Simulation summary

Formula, Symmetry, Case, measured, Functional, Remark, Workfunction [eV]
tetragonal Ca4Bi2O (100) surface, "I4/mmm, no. 139", d_slab = 7.1 Å, -, r2SCAN, -, 3.50
rock-salt HfN, Fm-3m, "(001) surface, 11.2 Å film", HfN (Fm-3m): work function = 3.7 eV, PBE, -, 1.96
tetragonal NaAlGe (100) surface, "P4/nmm, no. 129", d_slab = 12.4 Å, -, optB86b-vdW, -, 3.41
orthorhombic TiIrO4 (100) surface, "Cmmm, no. 65", d_slab = 9.6 Å, -, PBEsol, -, 5.99
rhombohedral Ba2N (dibarium nitride), "R-3m, no. 166", "(11-20)-oriented surface, d_slab = 7.9 Å", -, PBEsol, -, 1.98
monoclinic ZrSnS2Se2, "Pm, no. 6", "two-dimensional crystal, 1-layer-thick film", -, PBE+D3(BJ), doubtful, 5.99
rhombohedral IrCuAl4 (11-20) surface, "R-3m, no. 166", d_slab = 4.1 Å, -, PBE, -, 4.46
hexagonal RhCo (11-20) surface, "P-6m2, no. 187", d_slab = 7.8 Å, -, PBE, -, 4.06